r2SCAN gives intermetallic CoNiZn₂ (P4/mmm) an unscreened free-carrier plasma energy ħω_p of 5.72 eV, a minimum unscreened ħω_p over polarizations of 5.27 eV, a lowest plasmon excitation energy of 14.92 eV, a plasmonic quality factor −ε_1/ε_2 at 633 nm of 0.23, a solar energy absorption of an opaque layer of 40 % and a luminous transmittance T_lum for a 10 nm thin film of 31 %.
r2SCAN gives intermetallic In₁₅Bi (P6̄m2) an unscreened free-carrier plasma energy ħω_p of 7.04 eV, a minimum unscreened ħω_p over polarizations of 6.88 eV, a lowest plasmon excitation energy of 11.06 eV, a plasmonic quality factor −ε_1/ε_2 at 633 nm of 2.9, a solar energy absorption of an opaque layer of 9 % and a luminous transmittance T_lum for a 10 nm thin film of 14 %.
r2SCAN gives intermetallic YCuGa₃ (I4mm) an unscreened free-carrier plasma energy ħω_p of 4.79 eV, a minimum unscreened ħω_p over polarizations of 3.59 eV, a lowest plasmon excitation energy of 14.19 eV, a solar energy absorption of an opaque layer of 39 %, a luminous transmittance T_lum for a 10 nm thin film of 15 % and a hyperbolic bandwidth of 0.00 eV.
r2SCAN predicts that intermetallic TaV₂Mo₂ (R3̄m) has an unscreened free-carrier plasma energy ħω_p of 5.16 eV, a minimum unscreened ħω_p over polarizations of 5.06 eV, a lowest plasmon excitation energy of 11.03 eV, a plasmonic quality factor −ε_1/ε_2 at 633 nm of 0.07, a solar energy absorption of an opaque layer of 34 % and a luminous transmittance T_lum for a 10 nm thin film of 15 %.
r2SCAN predicts that Fe3Rh2Pd (P4/mmm) has an unscreened free-carrier plasma energy ħω_p of 5.64 eV, a solar energy absorption of an opaque layer of 39 %, a luminous transmittance T_lum for a 10 nm thin film of 19 %, a hyperbolic bandwidth of 0.00 eV and an average imaginary part of the interband relative permittivity (800–2500 nm) of 28.
r2SCAN gives molybdenum gallium aluminum carbide (Mo₄GaAlC₂) (P6̄m2) an unscreened free-carrier plasma energy ħω_p of 4.90 eV, a minimum unscreened ħω_p over polarizations of 2.50 eV, a lowest plasmon excitation energy of 22.39 eV, a plasmonic quality factor −ε_1/ε_2 at 633 nm of 0.30, a solar energy absorption of an opaque layer of 43 % and a luminous transmittance T_lum for a 10 nm thin film of 37 %.
r2SCAN predicts that Ba3SrAl8 (R3m) has an unscreened free-carrier plasma energy ħω_p of 4.63 eV, a minimum unscreened ħω_p over polarizations of 4.56 eV, a lowest plasmon excitation energy of 11.40 eV, a plasmonic quality factor −ε_1/ε_2 at 633 nm of 0.49, a solar energy absorption of an opaque layer of 36 % and a luminous transmittance T_lum for a 10 nm thin film of 25 %.
r2SCAN predicts that intermetallic Li₂₃Sr₆ (Fm3̄m) has an unscreened free-carrier plasma energy ħω_p of 3.87 eV, a lowest plasmon excitation energy of 5.74 eV, a plasmonic quality factor −ε_1/ε_2 at 633 nm of 5.1, a solar energy absorption of an opaque layer of 11 %, a luminous transmittance T_lum for a 10 nm thin film of 71 % and an average imaginary part of the interband relative permittivity (800–2500 nm) of 11.
r2SCAN gives SrPdPtAl2 (P4/nmm) an unscreened free-carrier plasma energy ħω_p of 4.85 eV, a minimum unscreened ħω_p over polarizations of 3.57 eV, a lowest plasmon excitation energy of 12.06 eV, a plasmonic quality factor −ε_1/ε_2 at 633 nm of 0.95, a solar energy absorption of an opaque layer of 30 % and a luminous transmittance T_lum for a 10 nm thin film of 36 %.
r2SCAN gives intermetallic BaAg₆Zn₂ (P4/mmm) an unscreened free-carrier plasma energy ħω_p of 5.45 eV, a lowest plasmon excitation energy of 7.23 eV, a plasmonic quality factor −ε_1/ε_2 at 633 nm of 1.9, a solar energy absorption of an opaque layer of 21 %, a luminous transmittance T_lum for a 10 nm thin film of 38 % and a hyperbolic bandwidth of 0.00 eV.
r2SCAN gives intermetallic MgPd₅Ag₂ (I4/mmm) an unscreened free-carrier plasma energy ħω_p of 4.91 eV, a minimum unscreened ħω_p over polarizations of 4.31 eV, a plasmonic quality factor −ε_1/ε_2 at 633 nm of 0.52, a solar energy absorption of an opaque layer of 33 %, a luminous transmittance T_lum for a 10 nm thin film of 27 % and a hyperbolic bandwidth of 0.00 eV.
r2SCAN gives intermetallic SrIrIn₃ (P2₁/m) an unscreened free-carrier plasma energy ħω_p of 3.93 eV, a minimum unscreened ħω_p over polarizations of 3.04 eV, a lowest plasmon excitation energy of 11.74 eV, a plasmonic quality factor −ε_1/ε_2 at 633 nm of 0.28, a solar energy absorption of an opaque layer of 39 % and a luminous transmittance T_lum for a 10 nm thin film of 32 %.
r2SCAN predicts that intermetallic Y₁₂Cu₅Al (Immm) has an unscreened free-carrier plasma energy ħω_p of 1.70 eV, a minimum unscreened ħω_p over polarizations of 1.54 eV, a lowest plasmon excitation energy of 12.37 eV, a plasmonic quality factor −ε_1/ε_2 at 633 nm of 0.42, a solar energy absorption of an opaque layer of 41 % and a luminous transmittance T_lum for a 10 nm thin film of 32 %.
r2SCAN gives CmSiO₄ (I4₁/amd) an unscreened free-carrier plasma energy ħω_p of 0.94 eV, a solar energy absorption of an opaque layer of 76 %, a luminous transmittance T_lum for a 10 nm thin film of 84 %, a hyperbolic bandwidth of 0.00 eV and an average imaginary part of the interband relative permittivity (800–2500 nm) of 6.9.
r2SCAN gives intermetallic MgHf₃Ru₄ (P4/mmm) an unscreened free-carrier plasma energy ħω_p of 5.30 eV, a minimum unscreened ħω_p over polarizations of 5.16 eV, a lowest plasmon excitation energy of 12.87 eV, a solar energy absorption of an opaque layer of 47 %, a luminous transmittance T_lum for a 10 nm thin film of 25 % and a hyperbolic bandwidth of 0.00 eV.
r2SCAN+U predicts that copper platinum rhodium oxide (CuPt₂RhO₆) (Cmmm) has an unscreened free-carrier plasma energy ħω_p of 2.34 eV, a minimum unscreened ħω_p over polarizations of 1.16 eV, a lowest plasmon excitation energy of 1.18 eV, a width of the transparency window above the plasmon of 0.00 eV, a solar energy absorption of an opaque layer of 64 % and a luminous transmittance T_lum for a 10 nm thin film of 50 %.